formula & space group & system & theory & remark & core-level Mg 2p binding-energy shift (relative to the perfect crystal) [eV] & initial-state part of the Mg 2p shift (relative to the perfect crystal) [eV] & final-state (screening) part of the Mg 2p shift (relative to the perfect crystal) [eV] \\
\hline
MgO & Fm-3m & vacancy of Mg next to a vacancy of O, charge 0, atom: Mg with 5 O at 1.96 to 2.06 Å, 2.3 Å from the defect & r²SCAN ΔSCF & such values missed their lab check, which had only other elements; the frozen core may make Mg's shifts 10 to 20% too large & 0.47 & 0.51 & -0.04 \\